Simulation summary

| Compound | Space group | Case | Theory | Remark | Ti impurity formation energy, referenced to bulk Ti and bulk Ta [eV] |
|---|---|---|---|---|---|
| CTa2 | #164 | Ti_Ta defect | optB86b-vdW on r2SCAN geometries | not checked against measurements | -0.15 |